Calculated properties

r2SCAN+rVV10 run on amorphous InGaZnO4 with a surface OH density of 6.9 nm⁻², surface O atom (bonded to Ga and In, and to Hf of the adsorbate; 0.4 Å below the adsorbate-free surface's top heavy atom) beside the adsorbed product of the step O-H* + O-Hf(NEtMe)3* → (O)2Hf(NEtMe)2* + HNEtMe (earlier: Hf(NEtMe)4 binds at O-H and loses NEtMe as HNEtMe), surface coverage 0.86 nm⁻² (remark: one small patch, and a learned potential made the glass; the surface is metastable, as it has a lower form; the product may have lower forms) finished: bond length d(O-Ga) = 1.92 Å, bond length d(O-In) = 2.10 Å, d(O–Hf_ads) = 2.06 Å